{"compound": "B20 PtAl", "space_group": "P2_13, #198", "system": "(001) surface, 9.7 Å thick film", "method": "vdW-DF2", "density of states N(E) averaged over approximately EF ± 0.2 eV [states/eV per atom]": 0.291}
{"compound": "ZnIn2SiO6", "space_group": "R-3", "system": "Fe substituting for Si, 1 in 4", "method": "DFT-r2SCAN", "total magnetic moment per cell [Bohr magnetons]": 1.999, "maximum local spin moment [Bohr magnetons]": 1.824}
{"compound": "CaCoC2O6", "space_group": "R-3", "system": "N substituting for O, 1 in 24", "method": "HISS", "calculated width of the largest electronic gap close to EF [eV]": 4.279, "calculated ε(lowest unoccupied) − ε(highest occupied) [eV]": 4.279, "total magnetic moment per cell [Bohr magnetons]": 13, "maximum local spin moment [Bohr magnetons]": 2.758}
{"compound": "Y4Ru3Ni", "system": "(100) film, about 7 Å thick ({110} on the underlying cubic axes), with Pd for the outermost Ni", "method": "DFT-r2SCAN", "density of states N(E) averaged over approximately EF ± 0.2 eV [states/eV per atom]": 0.911}
{"compound": "rhombohedral YAlCO", "space_group": "R-3m, #166", "system": "(11-20) surface, 3.4 Å thick film", "method": "r2SCAN+D3(BJ)-ATM", "CBM depth below vacuum [eV]": 1.96}
{"compound": "rhombohedral Pb7S5Se2", "space_group": "R-3m, #166", "system": "neutral Se-site vacancy (VSe), relative to the pure elements, supercell of 42 atoms", "method": "DFT-PBEsol", "formation enthalpy [eV]": 2.12}
{"compound": "HfAuCuIn", "system": "slab model of the (110) surface, about 9 Å thick, with zinc in place of the outermost copper", "method": "vdW-DF3-opt1", "density of states N(E) averaged over approximately EF ± 0.2 eV [states/eV per atom]": 0.341}
{"compound": "orthorhombic La2AlGa", "space_group": "Cmcm, #63", "method": "vdW-DF3-opt1", "density of states N(E) averaged over approximately EF ± 0.4 eV [states/eV per atom]": 0.681}
{"compound": "monoclinic NiPSe3", "space_group": "C2/m, #12", "system": "2D slab, 2-layer-thick film", "method": "r2SCAN+rVV10", "remark": "not the ground state", "CBM depth below vacuum [eV]": 4.73}
{"compound": "orthorhombic InGa2N2As", "space_group": "Imm2, #44", "system": "(010) surface, 5.4 Å thick film", "method": "DFT-PBEsol", "surface energy σ [J m⁻²]": 0.95}
{"compound": "tetragonal Rb2ZrBr6", "space_group": "I4/m, #87", "system": "Ba at the Rb position (BaRb), 1 out of 8", "method": "r2SCAN+D3(BJ)", "total magnetic moment per cell [Bohr magnetons]": 1, "maximum local spin moment [Bohr magnetons]": 0.179}
{"compound": "SrCu2SiS4", "space_group": "I-42m", "system": "(100) surface, 9.2 Å film", "method": "DFT-r2SCAN", "surface energy σ [J m⁻²]": 0.43}